Compound, Space group, Functional, Static εr
triclinic Al3InGa2N6, P1, GGA-PBE, 10.3